LDA (VWN) gives BaSnPCl (R3m) a theoretical E_gap of 1.1 eV.
HSE06@PBE predicts that a two-dimensional (2D) nanosheet of LuTlAsCl (R3m) (thickness of 2 layers) has a theoretical E_gap of 1.8 eV.